Simulation summary

Sn2Pt2Gd in P4/nmm, #129 by PBE+U -> ΔHf -0.75 eV/atom
B3N2Sb in C2/m, #12 by r2SCAN+rVV10 (remark: doubtful: it includes the strain energy of another functional's geometry) -> ΔHf -0.36 eV/atom
Al2AsSb in R3m, #160 by PBEsol+D3(BJ) -> ΔHf -0.18 eV/atom
HfSi5C4Ge2 in P3m1 by GGA-PBEsol -> ΔHf 0.15 eV/atom
clausthalite (lead selenide), starting from the halite prototype by r2SCAN+rVV10+SOC -> ΔHf -0.57 eV/atom; vs experiment: formation enthalpy -102.9 kJ/mol (298 K)
Al5Sb4As in R3m, #160 by PBE+D3(BJ) -> ΔHf -0.15 eV/atom
PtNiGeSi in Pmn21 by SevenNet-l3i5 (machine-learned potential) -> ΔHf -0.51 eV/atom
PrFe5Sn in Pnma by GGA-PBE -> ΔHf -0.04 eV/atom
Ru2BaSrO6 in I-42m, #121 by GGA-PBE -> ΔHf -1.75 eV/atom
GaInBN3 in I4mm, #107 by GGA-PBE -> ΔHf 0.54 eV/atom
Fe5CuSe6 in P-3m1, #164 by GGA-PBEsol -> ΔHf -0.13 eV/atom
Bi2Pd2ZrSr in R3m, #160 by vdW-DF (remark: doubtful: it includes the strain energy of another functional's geometry) -> ΔHf -0.62 eV/atom
AsB3O6 in C2 by GGA-PBEsol -> ΔHf -2.17 eV/atom
Hf2LaKO6 in Pmm2, #25 by GGA-PBE (remark: doubtful: it includes the strain energy of another functional's geometry) -> ΔHf -3.33 eV/atom
silver thiogallate in R3m, #160 by GGA-PBE -> ΔHf -0.33 eV/atom; vs experiment: AgGaS2 (I-42d): formation enthalpy -302.8 kJ/mol (298 K, EMF)
Cd5S2SeTe2 in R3m, #160 by r2SCAN+D3(BJ) (remark: doubtful: it includes the strain energy of another functional's geometry) -> ΔHf -0.64 eV/atom